DFT results

Task: estimate the r2SCAN ΔSCF result for a pair made of an O self-interstitial and Y-site Zr in C-type yttrium sesquioxide (charge +1, on the Y site with 6 O at 2.25 to 2.33 Å, atom: Y with 7 O at 2.24 to 2.50 Å, 2.4 Å from the defect) (remark: such values missed their lab check, which had only other elements).
Answer: core-level Y 3d binding-energy shift (relative to the same site in the perfect crystal) 0.58 eV, core-level Y 3d binding-energy shift (relative to the mean over Y's sites in the perfect crystal) 0.56 eV, initial-state part of the Y 3d shift (relative to the same site in the perfect crystal) 0.61 eV and final-state (screening) part of the Y 3d shift (relative to the same site in the perfect crystal) -0.03 eV